Calculated properties

RhSbF8 (C2/m, #12) | r2SCAN+rVV10 | formation energy -2.16 eV/atom
GaN:Mg (5% AlN, [Mg] = 10^16.3 cm⁻³, growth temperature 1050 °C, anion share 1) | VASP (PBEsol) | acceptor level above the valence band maximum 0.219 eV
(001)-oriented SnNiLaH surface (Pnma, #62), NM calculation | r2SCAN+rVV10 | electron work function 2.36 eV
Ga3NiCo2 (P2_1/m, #11) | r²SCAN | FM stabilisation energy against the most favourable competing order 24 meV per magnetic atom
NaNiP (P4/nmm) | r2SCAN+rVV10 | mean atomic volume 16.0 Å3/atom
Mo2CBi2 (P6_3/mmc, #194) | r²SCAN | magnetization M 0.00 μB/atom
RhYTe (F-43m, #216) | HSE06 | theoretical VBM–CBM gap 0.96 eV
Al2BeS4 (Fd-3m, #227) | HSE06 | theoretical minimum direct energy gap 3.20 eV
FeLaNaH6 (F-43m, #216) | HSE06 | theoretical minimum direct energy gap 3.90 eV
Si: the Si(001) surface with 2 Ge, 1 Sb and 1 Si added, structure 86f10c | r²SCAN | net change in energy since the start -2.00 eV
Au2Zr (I4/mmm, #139) | r2SCAN+rVV10 | magnetization M 0.00 μB/atom
Rh2KGe2 (I4/mmm, #139) | r²SCAN | mean atomic volume 20.4 Å3/atom